Compound & Case & Functional & Remark & Result \\
\hline
one Cs atom on free-standing monolayer 1H-WS2 with a vacancy of one W and all its six S neighbours & at the transition state for passing through & r²SCAN+rVV10 & - & deformation energy of the sheet 0.28 eV \\
one selenium atom on free-standing monolayer hexagonal BN with a B monovacancy whose 3 surrounding atoms are replaced by O & permeation TS & r²SCAN+rVV10 & bonds of the sheet break open & deformation energy of the sheet 6.58 eV; net spin moment 0.00 μB \\